* Sc10InGaN12 (space group C2/m): PET-OMAD-S (machine-learned potential) E_form -1.73 eV/atom
* Br2Cl2Cs3Rb (space group I4/mmm): PBE+D3 E_form -2.06 eV/atom